At the hybrid DFT (HSE06) level, a film, in (10-10) orientation, of Sc6MnAs2 (thickness t ≈ 12 Å (ordered-cell indices), Ti substitution at the outermost Sc sites) shows a computed band-gap energy of 0.00 eV.